Computed values

Q: What does HSE12s give for Ca1 Cu2 Ge1 Se4 (No. 121)?
A: The computed smallest direct gap is 2.077 eV.

Q: What does DFT-HSE06 give for Cd3 Mg1 Se3 Te1 (No. 156)?
A: The computed smallest direct gap is 1.168 eV and the hole mass (harmonic mean over directions) is 0.345 m_e.

Task: estimate the DFT-HSE06 result for a (11-20) thin film of Mg1 Te4 Zn3 (approximately 11 Å thick, with Se on the outermost Te sites).
Answer: computed smallest direct gap 2.945 eV

Task: estimate the DFT-r2SCAN result for the Fr1 K2 Nb1 O4 (100) surface (No. 121) (13.0 Å thick layer).
Answer: computed smallest direct gap 3.665 eV

Q: What does DFT-HSE06 give for the As1 F6 Tl1 (11-20) surface (No. 148) (7.6 Å thick layer)?
A: The computed smallest direct gap is 6.875 eV.

Task: estimate the DFT-HSE06 result for the B2 N1 P1 (11-20) surface (No. 160) (7.3 Å thick layer).
Answer: computed smallest direct gap 1.887 eV

Task: estimate the DFT-HSE06 result for As2 B1 Ga2 Sb1 (No. 44).
Answer: computed smallest direct gap 1.741 eV

Q: What does DFT-r2SCAN give for the (100) surface of CdHg2Zn2Te5 (I-4m2) (8.9 Å film)?
A: The computed smallest direct gap is 1.241 eV.

Task: estimate the DFT-HSE06 result for Ca2HfO4 (Pbam).
Answer: computed smallest direct gap 5.477 eV

Q: What does HISS give for Mg2 Se5 Zn3 (No. 119)?
A: The computed smallest direct gap is 3.179 eV.

Q: What does DFT-HSE06 give for Pb2 S3 Se1 Sn2 (No. 99)?
A: The computed smallest direct gap is 0.377 eV.

Q: What does r2SCAN+rVV10 give for a sheet of MgAu2F8 (C2/m) (2 layers)?
A: The computed smallest direct gap is 2.335 eV.

Task: estimate the r2SCAN+rVV10 result for the Pb4 S2 Se1 Te1 (10-10) surface (No. 166) (3.7 Å thick layer).
Answer: computed smallest direct gap 0.821 eV

Q: What does DFT-HSE06 give for Ac2 H4 S2 Sr1 (No. 139)?
A: The computed smallest direct gap is 2.833 eV.

Q: What does DFT-HSE06 give for the Al2 N1 P1 (010) surface (No. 8) (6.9 Å thick layer)?
A: The computed smallest direct gap is 2.640 eV.

Task: estimate the DFT-HSE06 result for Au5BiS4 (P-1).
Answer: computed smallest direct gap 0.924 eV